Relaxed structures from a DFT study of HCOOH adsorbed on Ru(0001) precovered with 9.8 O per nm²

They can include metastable forms and reference structures, such as a clean host or a free molecule. Learned potentials proposed many of the starting structures, and made any amorphous part.

A slab (CH2O12Ru64), relaxed in rev-vdW-DF2 with the first 32 atoms held:
79
Lattice="10.8425 0 0 -5.4212 9.3898 0 0 0 25" pbc="T T F"
Ru 0 1.565 6
Ru 2.711 1.565 6
Ru 5.421 1.565 6
Ru 8.132 1.565 6
Ru -1.355 3.912 6
Ru 1.355 3.912 6
Ru 4.066 3.912 6
Ru 6.777 3.912 6
Ru -2.711 6.26 6
Ru 0 6.26 6
Ru 2.711 6.26 6
Ru 5.421 6.26 6
Ru -4.066 8.607 6
Ru -1.355 8.607 6
Ru 1.355 8.607 6
Ru 4.066 8.607 6
Ru 1.355 0.783 8.138
Ru 4.066 0.783 8.138
Ru 6.777 0.783 8.138
Ru 9.487 0.783 8.138
Ru 0 3.13 8.138
Ru 2.711 3.13 8.138
Ru 5.421 3.13 8.138
Ru 8.132 3.13 8.138
Ru -1.355 5.477 8.138
Ru 1.355 5.477 8.138
Ru 4.066 5.477 8.138
Ru 6.777 5.477 8.138
Ru -2.711 7.825 8.138
Ru 0 7.825 8.138
Ru 2.711 7.825 8.138
Ru 5.421 7.825 8.138
Ru 4.055 3.903 10.25
Ru 5.424 6.27 10.245
Ru 4.071 8.603 10.246
Ru -0.017 1.574 10.291
Ru 2.71 1.582 10.281
Ru 5.414 1.57 10.296
Ru 8.132 1.582 10.259
Ru -1.368 3.903 10.26
Ru 1.367 3.909 10.252
Ru 6.79 3.905 10.262
Ru -2.718 6.26 10.293
Ru -0.001 6.277 10.268
Ru 2.707 6.261 10.345
Ru -4.08 8.598 10.278
Ru -1.346 8.604 10.253
Ru 1.34 8.6 10.268
Ru 1.338 0.781 12.362
Ru 4.039 0.822 12.358
Ru 6.758 0.797 12.43
Ru 9.515 0.792 12.404
Ru 0.011 3.102 12.406
Ru 2.737 3.096 12.404
Ru 5.393 3.093 12.429
Ru -1.374 5.488 12.43
Ru 1.369 5.495 12.441
Ru 6.794 5.53 12.431
Ru -2.75 7.828 12.35
Ru 2.705 7.806 12.44
Ru 5.459 7.819 12.387
Ru 8.133 3.132 12.463
Ru 4.055 5.496 12.455
Ru -0.013 7.834 12.479
O 1.386 3.85 13.631
O 6.755 3.932 13.639
O 4.141 8.616 13.635
O -1.504 8.693 13.63
O 8.148 1.55 13.655
O -1.332 3.909 13.655
O 4.051 3.87 13.675
O -0.021 6.254 13.676
O 5.468 6.322 13.704
O 1.353 8.631 13.675
O 1.406 0.911 14.511
H 6.184 7.94 14.838
C 1.357 0.242 15.548
O -4.386 8.372 15.692
H 1.606 0.715 16.51

A slab (CH2O12Ru64), relaxed in rev-vdW-DF2 with the first 32 atoms held:
79
Lattice="10.8425 0 0 -5.4212 9.3898 0 0 0 25" pbc="T T F"
Ru 0 1.565 6
Ru 2.711 1.565 6
Ru 5.421 1.565 6
Ru 8.132 1.565 6
Ru -1.355 3.912 6
Ru 1.355 3.912 6
Ru 4.066 3.912 6
Ru 6.777 3.912 6
Ru -2.711 6.26 6
Ru 0 6.26 6
Ru 2.711 6.26 6
Ru 5.421 6.26 6
Ru -4.066 8.607 6
Ru -1.355 8.607 6
Ru 1.355 8.607 6
Ru 4.066 8.607 6
Ru 1.355 0.783 8.138
Ru 4.066 0.783 8.138
Ru 6.777 0.783 8.138
Ru 9.487 0.783 8.138
Ru 0 3.13 8.138
Ru 2.711 3.13 8.138
Ru 5.421 3.13 8.138
Ru 8.132 3.13 8.138
Ru -1.355 5.477 8.138
Ru 1.355 5.477 8.138
Ru 4.066 5.477 8.138
Ru 6.777 5.477 8.138
Ru -2.711 7.825 8.138
Ru 0 7.825 8.138
Ru 2.711 7.825 8.138
Ru 5.421 7.825 8.138
Ru 1.363 3.906 10.243
Ru 4.054 3.897 10.244
Ru -2.722 6.268 10.248
Ru -1.355 8.613 10.238
Ru 4.066 8.609 10.247
Ru -0.009 1.578 10.297
Ru 2.711 1.585 10.279
Ru 5.419 1.57 10.301
Ru 8.139 1.57 10.258
Ru -1.36 3.904 10.262
Ru 6.782 3.915 10.282
Ru -0.009 6.274 10.313
Ru 2.716 6.263 10.311
Ru 5.428 6.257 10.255
Ru -4.069 8.603 10.297
Ru 1.355 8.6 10.251
Ru 1.349 0.783 12.372
Ru 4.051 0.832 12.352
Ru 6.771 0.803 12.44
Ru 9.52 0.797 12.417
Ru 0.007 3.134 12.394
Ru 2.733 3.103 12.407
Ru 5.393 3.084 12.432
Ru -1.356 5.523 12.423
Ru 1.353 5.532 12.379
Ru 4.063 5.493 12.426
Ru -2.724 7.838 12.387
Ru 0.024 7.804 12.426
Ru 2.686 7.778 12.446
Ru 5.425 7.836 12.395
Ru 8.139 3.106 12.469
Ru 6.784 5.521 12.494
O -1.293 3.932 13.648
O 1.373 3.961 13.598
O 4.115 8.621 13.642
O -1.386 8.718 13.611
O 8.164 1.537 13.682
O 4.044 3.873 13.668
O 6.742 3.869 13.654
O 5.386 6.323 13.688
O -2.673 6.353 13.721
O 1.333 8.583 13.676
O 1.3 0.935 14.515
H -3.53 7.95 14.845
C 1.358 0.271 15.556
O -3.759 8.398 15.702
H 1.137 0.757 16.519

A slab (CH2O12Ru64), relaxed in rev-vdW-DF2 with the first 32 atoms held:
79
Lattice="10.8425 0 0 -5.4212 9.3898 0 0 0 25" pbc="T T F"
Ru 0 1.565 6
Ru 2.711 1.565 6
Ru 5.421 1.565 6
Ru 8.132 1.565 6
Ru -1.355 3.912 6
Ru 1.355 3.912 6
Ru 4.066 3.912 6
Ru 6.777 3.912 6
Ru -2.711 6.26 6
Ru 0 6.26 6
Ru 2.711 6.26 6
Ru 5.421 6.26 6
Ru -4.066 8.607 6
Ru -1.355 8.607 6
Ru 1.355 8.607 6
Ru 4.066 8.607 6
Ru 1.355 0.783 8.138
Ru 4.066 0.783 8.138
Ru 6.777 0.783 8.138
Ru 9.487 0.783 8.138
Ru 0 3.13 8.138
Ru 2.711 3.13 8.138
Ru 5.421 3.13 8.138
Ru 8.132 3.13 8.138
Ru -1.355 5.477 8.138
Ru 1.355 5.477 8.138
Ru 4.066 5.477 8.138
Ru 6.777 5.477 8.138
Ru -2.711 7.825 8.138
Ru 0 7.825 8.138
Ru 2.711 7.825 8.138
Ru 5.421 7.825 8.138
Ru 2.728 1.57 10.239
Ru 5.419 1.549 10.256
Ru -0.008 1.56 10.271
Ru 8.119 1.57 10.253
Ru -1.378 3.911 10.294
Ru 1.366 3.928 10.259
Ru 4.049 3.926 10.342
Ru 6.781 3.913 10.261
Ru 2.708 6.242 10.259
Ru 5.427 6.234 10.254
Ru -2.73 6.257 10.278
Ru 0.017 6.255 10.256
Ru -4.061 8.6 10.269
Ru -1.377 8.608 10.316
Ru 1.346 8.634 10.276
Ru 4.069 8.623 10.268
Ru 2.688 7.83 12.335
Ru 1.277 0.734 12.388
Ru 6.779 0.712 12.441
Ru 9.576 0.746 12.413
Ru 4.096 0.754 12.386
Ru 5.406 3.133 12.448
Ru 8.183 3.123 12.437
Ru -0.017 3.163 12.352
Ru 2.691 3.155 12.422
Ru 6.763 5.435 12.442
Ru -1.338 5.46 12.381
Ru 4.073 5.492 12.44
Ru 0.005 7.885 12.362
Ru 5.416 7.938 12.407
Ru 1.375 5.472 12.477
Ru -2.695 7.89 12.522
O 2.688 1.539 13.572
O 8.21 1.499 13.631
O -2.673 6.21 13.589
O -0.02 6.364 13.615
O 5.412 1.515 13.67
O 1.266 3.845 13.686
O 6.796 3.873 13.68
O 5.436 6.349 13.656
O 2.742 6.361 13.66
O 0.009 0.009 13.814
O -2.643 8.517 14.645
H 6.244 6.976 15.016
C -3.205 8.169 15.691
O -4.212 7.36 15.862
H -2.839 8.58 16.646

A slab (CH2O12Ru64), relaxed in rev-vdW-DF2 with the first 32 atoms held:
79
Lattice="10.8425 0 0 -5.4212 9.3898 0 0 0 25" pbc="T T F"
Ru 0 1.565 6
Ru 2.711 1.565 6
Ru 5.421 1.565 6
Ru 8.132 1.565 6
Ru -1.355 3.912 6
Ru 1.355 3.912 6
Ru 4.066 3.912 6
Ru 6.777 3.912 6
Ru -2.711 6.26 6
Ru 0 6.26 6
Ru 2.711 6.26 6
Ru 5.421 6.26 6
Ru -4.066 8.607 6
Ru -1.355 8.607 6
Ru 1.355 8.607 6
Ru 4.066 8.607 6
Ru 1.355 0.783 8.138
Ru 4.066 0.783 8.138
Ru 6.777 0.783 8.138
Ru 9.487 0.783 8.138
Ru 0 3.13 8.138
Ru 2.711 3.13 8.138
Ru 5.421 3.13 8.138
Ru 8.132 3.13 8.138
Ru -1.355 5.477 8.138
Ru 1.355 5.477 8.138
Ru 4.066 5.477 8.138
Ru 6.777 5.477 8.138
Ru -2.711 7.825 8.138
Ru 0 7.825 8.138
Ru 2.711 7.825 8.138
Ru 5.421 7.825 8.138
Ru 2.73 1.567 10.245
Ru 5.431 6.233 10.249
Ru 5.415 1.549 10.252
Ru 0.006 1.578 10.298
Ru 8.125 1.567 10.251
Ru -1.356 3.918 10.337
Ru 1.351 3.921 10.288
Ru 4.06 3.924 10.334
Ru 6.787 3.923 10.269
Ru -2.728 6.247 10.261
Ru 0.01 6.243 10.255
Ru 2.71 6.248 10.256
Ru -4.076 8.618 10.261
Ru -1.363 8.634 10.275
Ru 1.348 8.633 10.265
Ru 4.066 8.617 10.265
Ru -2.697 7.843 12.345
Ru 2.681 7.841 12.332
Ru -0.005 7.867 12.337
Ru 1.285 0.707 12.424
Ru 4.062 0.725 12.412
Ru 6.744 0.705 12.415
Ru 9.576 0.726 12.399
Ru 2.736 3.116 12.404
Ru 5.404 3.14 12.446
Ru 8.143 3.139 12.412
Ru -1.371 5.497 12.417
Ru 1.378 5.497 12.45
Ru 4.065 5.493 12.427
Ru 5.416 7.927 12.417
Ru -0.077 3.139 12.528
Ru 6.777 5.465 12.48
O 2.68 1.495 13.622
O 8.169 1.465 13.611
O 1.415 3.887 13.612
O 5.401 6.33 13.629
O -2.685 6.364 13.648
O -0.019 6.357 13.616
O 5.395 1.508 13.662
O 6.793 3.878 13.696
O 2.734 6.369 13.651
O 10.834 0.002 13.823
O -0.649 3.175 14.769
H 8.463 1.6 15.163
C -1.087 2.792 15.856
O 8.819 1.905 16.064
H -0.69 3.218 16.793

A slab (CH2O12Ru64), relaxed in rev-vdW-DF2 with the first 32 atoms held:
79
Lattice="10.8425 0 0 -5.4212 9.3898 0 0 0 25" pbc="T T F"
Ru 0 1.565 6
Ru 2.711 1.565 6
Ru 5.421 1.565 6
Ru 8.132 1.565 6
Ru -1.355 3.912 6
Ru 1.355 3.912 6
Ru 4.066 3.912 6
Ru 6.777 3.912 6
Ru -2.711 6.26 6
Ru 0 6.26 6
Ru 2.711 6.26 6
Ru 5.421 6.26 6
Ru -4.066 8.607 6
Ru -1.355 8.607 6
Ru 1.355 8.607 6
Ru 4.066 8.607 6
Ru 1.355 0.783 8.138
Ru 4.066 0.783 8.138
Ru 6.777 0.783 8.138
Ru 9.487 0.783 8.138
Ru 0 3.13 8.138
Ru 2.711 3.13 8.138
Ru 5.421 3.13 8.138
Ru 8.132 3.13 8.138
Ru -1.355 5.477 8.138
Ru 1.355 5.477 8.138
Ru 4.066 5.477 8.138
Ru 6.777 5.477 8.138
Ru -2.711 7.825 8.138
Ru 0 7.825 8.138
Ru 2.711 7.825 8.138
Ru 5.421 7.825 8.138
Ru 0.005 6.258 10.24
Ru 5.425 6.276 10.245
Ru 1.36 8.595 10.245
Ru 4.072 8.592 10.239
Ru -0.004 1.56 10.265
Ru 2.707 1.582 10.262
Ru 5.414 1.587 10.264
Ru 8.128 1.564 10.295
Ru -1.36 3.91 10.27
Ru 1.378 3.924 10.252
Ru 4.068 3.893 10.29
Ru 6.76 3.921 10.257
Ru -2.727 6.25 10.271
Ru -4.089 8.601 10.275
Ru -1.343 8.609 10.299
Ru 2.698 6.269 10.35
Ru 1.378 0.746 12.336
Ru -1.37 5.518 12.326
Ru 4.061 0.752 12.414
Ru 6.737 0.767 12.411
Ru 9.509 0.875 12.428
Ru -0.086 3.075 12.427
Ru 8.232 3.104 12.439
Ru 1.337 5.477 12.444
Ru 4.047 5.483 12.436
Ru 6.829 5.483 12.379
Ru -2.717 7.812 12.358
Ru -0.008 7.817 12.397
Ru 2.715 7.835 12.422
Ru 5.441 7.87 12.393
Ru 2.692 3.14 12.498
Ru 5.446 3.119 12.52
O 5.49 6.312 13.625
O 4.106 8.672 13.64
O 2.633 1.432 13.657
O 5.424 1.496 13.699
O 1.259 3.903 13.654
O 4.048 3.97 13.709
O 6.936 3.957 13.684
O -0.118 6.254 13.66
O 1.35 8.586 13.661
O 9.488 2.341 13.827
O -2.655 7.905 14.504
H 7.564 5.523 14.849
C -2.69 7.234 15.541
O -3.001 5.973 15.692
H -2.434 7.71 16.5

A slab (CH2O12Ru64), relaxed in rev-vdW-DF2 with the first 32 atoms held:
79
Lattice="10.8425 0 0 -5.4212 9.3898 0 0 0 25" pbc="T T F"
Ru 0 1.565 6
Ru 2.711 1.565 6
Ru 5.421 1.565 6
Ru 8.132 1.565 6
Ru -1.355 3.912 6
Ru 1.355 3.912 6
Ru 4.066 3.912 6
Ru 6.777 3.912 6
Ru -2.711 6.26 6
Ru 0 6.26 6
Ru 2.711 6.26 6
Ru 5.421 6.26 6
Ru -4.066 8.607 6
Ru -1.355 8.607 6
Ru 1.355 8.607 6
Ru 4.066 8.607 6
Ru 1.355 0.783 8.138
Ru 4.066 0.783 8.138
Ru 6.777 0.783 8.138
Ru 9.487 0.783 8.138
Ru 0 3.13 8.138
Ru 2.711 3.13 8.138
Ru 5.421 3.13 8.138
Ru 8.132 3.13 8.138
Ru -1.355 5.477 8.138
Ru 1.355 5.477 8.138
Ru 4.066 5.477 8.138
Ru 6.777 5.477 8.138
Ru -2.711 7.825 8.138
Ru 0 7.825 8.138
Ru 2.711 7.825 8.138
Ru 5.421 7.825 8.138
Ru -1.35 8.596 10.245
Ru 4.059 8.611 10.25
Ru -0.016 1.58 10.297
Ru 2.72 1.563 10.265
Ru 5.416 1.57 10.286
Ru 8.136 1.59 10.26
Ru -1.366 3.892 10.254
Ru 1.337 3.928 10.256
Ru 4.068 3.896 10.263
Ru 6.79 3.916 10.253
Ru -2.729 6.266 10.283
Ru 0.023 6.276 10.285
Ru 2.683 6.269 10.274
Ru 5.446 6.269 10.259
Ru -4.063 8.594 10.27
Ru 1.345 8.59 10.289
Ru 4.063 5.505 12.325
Ru 1.318 0.769 12.35
Ru 6.784 0.772 12.424
Ru 9.515 0.816 12.405
Ru 4.059 0.888 12.41
Ru -0.003 3.099 12.402
Ru 2.786 3.068 12.404
Ru 5.314 3.102 12.414
Ru -1.363 5.49 12.414
Ru 6.737 5.564 12.38
Ru -2.788 7.792 12.365
Ru 5.504 7.792 12.361
Ru 8.123 3.13 12.468
Ru 1.378 5.473 12.508
Ru -0.024 7.846 12.489
Ru 2.719 7.81 12.512
O 1.404 3.789 13.623
O 6.664 4.024 13.596
O 4.247 8.61 13.625
O -1.523 8.658 13.607
O 8.13 1.551 13.672
O -1.352 3.925 13.656
O 2.856 6.181 13.706
O -0.072 6.269 13.691
O 1.317 8.668 13.71
O 4.047 2.351 13.819
O 1.359 0.981 14.486
H -4.084 7.966 14.62
C 1.391 0.268 15.495
O -4.047 8.352 15.548
H 1.435 0.735 16.491
